formula, case, theory, remark, result
Si(OEt)4 adsorbed on bare Mo(110), "non-dissociative adsorption, θ = 0.89 nm⁻²", r2SCAN+rVV10, "partly dissociated, with a bond stretched by over 18%", Bader net charge on the adsorbed molecule or its fragments -1.00 e; adsorption-induced work function change -1.44 eV
CCHCH2CCCH2CH2CHO adsorbed on the Ru (0001) facet, -, rev-vdW-DF2, -, "net adsorbate charge (Bader partitioning of the electron density) -1.48 e; ΔWF on adsorption, 1.02 nm² per adsorbate -0.88 eV; highest harmonic wavenumber of the adsorbate 3046 cm⁻¹"